Calculated properties

Calculations on Al2CS in I-42d (for T = 300 K) with DFT-r2SCAN yield a phonon frequency below which 50% of the heat is carried of 131 cm^-1 and a phonon frequency below which 90% of the heat is carried of 268 cm^-1.

Calculations on BaSb2B4O12 in C2/c (for T = 600 K) with DFT-r2SCAN yield a phonon frequency below which 50% of the heat is carried of 57 cm^-1 and a phonon frequency below which 90% of the heat is carried of 281 cm^-1.

With DFT-r2SCAN, we obtain for Cu3NbSeS3 in R3m (for T = 300 K) a phonon frequency below which 50% of the heat is carried of 39 cm^-1 and a phonon frequency below which 90% of the heat is carried of 64 cm^-1.

With r2SCAN+rVV10, we obtain for TaCl4 in C2/m (for T = 300 K) a phonon frequency below which 50% of the heat is carried of 46 cm^-1 and a phonon frequency below which 90% of the heat is carried of 125 cm^-1.

With DFT-r2SCAN, we obtain for Y3ScO6 in R-3 (for T = 300 K) a phonon frequency below which 50% of the heat is carried of 68 cm^-1 and a phonon frequency below which 90% of the heat is carried of 153 cm^-1.

With DFT-r2SCAN, we obtain for YWN3 in P21/m (at 300 K) a phonon frequency below which 50% of the heat is carried of 60 cm^-1 and a phonon frequency below which 90% of the heat is carried of 170 cm^-1.

With r2SCAN+U, we obtain for Ca2MnZrO6 in P21/c (for T = 300 K) a phonon frequency below which 50% of the heat is carried of 83 cm^-1 and a phonon frequency below which 90% of the heat is carried of 253 cm^-1.

Calculations on jacobsite (MnFe2O4) (for T = 300 K) with r2SCAN+U yield a phonon frequency below which 50% of the heat is carried of 63 cm^-1 and a phonon frequency below which 90% of the heat is carried of 168 cm^-1.